First-principles data

At the r2SCAN level, Cl located at the Σ5 (001) twist grain boundary of fcc Ir (lowest-energy site, one solute atom per 0.74 nm²) shows a shortest Cl–Ir interatomic distance involving the solute of 2.23 Å, a Bader charge of solute Cl of -0.35 e and a Voronoi polyhedral volume of the Cl solute atom of 16.1 Å³.